According to r2SCAN with spin–orbit coupling, LiLaGe2 (space group Pnma, No. 62) (remark: The undoped crystal's own electrons and holes change the coefficient by 10 μV/K or more up to 10²¹ per cm³ at 300 K, up to 10²¹ at 600 K and up to 10²¹ at 900 K, and the second set's often at heavier doping and lower temperature too. Those values, of which some even have their sign reversed, hang on the overlap, and on giving electrons and holes the same relaxation time. r2SCAN can close a real gap. HSE06 gives these bands no gap) has a c-axis electrical conductivity per relaxation time σ/τ of the undoped material at 300 K of 43 ×10¹⁸ per Ω m s, a c-axis electrical conductivity per relaxation time σ/τ of the undoped material at 600 K of 45 ×10¹⁸ per Ω m s and a c-axis electrical conductivity per relaxation time σ/τ of the undoped material at 900 K of 45 ×10¹⁸ per Ω m s.
According to r2SCAN with spin–orbit coupling, hole-type charge carriers in MgSiF6 (space group R-3, No. 148) (remark: The holes are so heavy that they may hop rather than move in bands, which the calculation assumes) has a Seebeck coefficient at 300 K and a carrier concentration of 1e+18 cm⁻³ of 856 μV K⁻¹, a Seebeck coefficient at 300 K and a carrier concentration of 1e+19 cm⁻³ of 658 μV K⁻¹, a Seebeck coefficient at 300 K and a carrier concentration of 1e+20 cm⁻³ of 460 μV K⁻¹ and a Seebeck coefficient at 300 K and a carrier concentration of 1e+21 cm⁻³ of 267 μV K⁻¹.
At the DFT-r2SCAN level, Tb3Cu4Si4 (space group Immm, No. 71) shows a ħω_p,a of 3.9 eV, a Drude plasma frequency along b of 3.0 eV and a Drude plasma energy ħω_p in the c direction of 2.4 eV.
At the DFT-r2SCAN level, Na5Hf2F13 (space group C2/m) shows an electronic dielectric constant of 2.02, an ionic contribution to the dielectric constant of 4.33, a refractive index n of 1.42, a n_max − n_min of 0.009, a R (below Eg) of 0.030 and a clamped-ion polarisability of 15.9 Å³ per formula unit.
According to DFT-r2SCAN, GdP5 (space group P21/m, No. 11) has a centroid of the Gd-projected phonon DOS of 105 cm-1 and a centroid of the P-projected phonon DOS of 300 cm-1.
According to r2SCAN with spin–orbit coupling, hole-type charge carriers in pyrochlore Y2Ge2O7 (space group Fd-3m, No. 227) has a Seebeck coefficient at 300 K and a carrier concentration of 1e+18 cm⁻³ of 771 μV K⁻¹, a Seebeck coefficient at 300 K and a carrier concentration of 1e+19 cm⁻³ of 573 μV K⁻¹, a Seebeck coefficient at 300 K and a carrier concentration of 1e+20 cm⁻³ of 375 μV K⁻¹ and a Seebeck coefficient at 300 K and a carrier concentration of 1e+21 cm⁻³ of 182 μV K⁻¹.
According to DFT-r2SCAN, La5Y3O12 (space group I212121) (at 600 K) has a frequency at 50% cumulative lattice thermal conductivity of 42 cm-1 and a frequency at 90% cumulative lattice thermal conductivity of 98 cm-1.
At the DFT-r2SCAN level, HfAuIn (space group F-43m, No. 216) (remark: signs depend on the cell's orientation) shows an ionic contribution to the clamped EO tensor element r41 of -0.43 pm/V.
According to HSE06 with spin–orbit coupling, hole-type charge carriers in Ruddlesden-Popper Sr2TiO4 has a maximum PF/τ at 300 K of 20 ×10¹⁰ W/(m K² s), a maximum PF/τ at 600 K of 43 ×10¹⁰ W/(m K² s) and a maximum PF/τ at 900 K of 53 ×10¹⁰ W/(m K² s).
According to r2SCAN and r2SCAN+rVV10, MgAl2Te4 (space group I-42m, No. 121) has a highest polar LO phonon frequency of 372 cm-1.
According to r2SCAN+U, Cs3MnF7 (space group P4/mbm, No. 127) has a F_vib including zero-point energy at 50 K of 41 meV atom⁻¹, a F_vib including zero-point energy at 100 K of 35 meV atom⁻¹, a F_vib including zero-point energy at 200 K of 13 meV atom⁻¹, a F_vib including zero-point energy at 298 K of -18 meV atom⁻¹, a F_vib including zero-point energy at 600 K of -154 meV atom⁻¹ and a F_vib including zero-point energy at 1000 K of -393 meV atom⁻¹.
According to r2SCAN+U, Sr2CoRuO6 (space group C2/m, No. 12) has a single-axis rms displacement u_rms (Sr, 0 K) of 0.041 Å, a single-axis rms displacement u_rms (Co, 0 K) of 0.038 Å, a single-axis rms displacement u_rms (Ru, 0 K) of 0.029 Å and a single-axis rms displacement u_rms (O, 0 K) of 0.059 Å.
At the HSE06 with spin–orbit coupling level, electrons as charge carriers in NaSr3NbO6 (space group R-3c, No. 167) shows a Seebeck coefficient at 300 K and a carrier concentration of 1e+18 cm⁻³ of -651 μV K⁻¹, a Seebeck coefficient at 300 K and a carrier concentration of 1e+19 cm⁻³ of -454 μV K⁻¹, a Seebeck coefficient at 300 K and a carrier concentration of 1e+20 cm⁻³ of -267 μV K⁻¹ and a Seebeck coefficient at 300 K and a carrier concentration of 1e+21 cm⁻³ of -108 μV K⁻¹.
At the DFT-r2SCAN level, CdSnP2 chalcopyrite shows a fixed-lattice el-ph contribution to dE_g/dT at 300 K of -0.21 meV/K, an electron-phonon zero-point renormalization of the band gap (fixed lattice) of -38 meV and a vibrational correction to the static bandgap at 300 K without lattice expansion of -81 meV.
According to r2SCAN+U, Sr2FeO3 (space group Immm, No. 71) has a mass-specific isochoric heat capacity at 298 K of 0.463 J/(g K).
According to DFT-r2SCAN, Cu2In2TeS3 (space group C2, No. 5) has a mass-specific isochoric heat capacity at 298 K of 0.321 J/(g K).